{"compound": "monoclinic PbIn", "space_group": "#12", "method": "GGA-PBEsol", "mean distance from the In site to its 11 nearest neighbours [Å]": 3.371}